Ge2Na2S5 [Cmcm]
functional: r2SCAN+rVV10
magnetic moment: 0.0 μB/atom

cesium tantalum sulfide (CsTaS3) [P6_3mc]
functional: r2SCAN+rVV10
magnetic moment: 0.0 μB/atom

lithium lanthanum selenide (LiLaSe2) [R-3m]
functional: HSE06
magnetic moment: 0.0 μB/atom

SSb [C2/m]
functional: optB86b-vdW
magnetic moment: 0.0 μB/atom